Simulation summary

Au4 Ca2 Ga1 Zn3 (C222), Ni replacing Au (site 3 of 3), 1 in 12 by DFT-r2SCAN => near-Fermi-level density of states (DOS, window half-width ≈ 0.4 eV) 0.403 states/eV per atom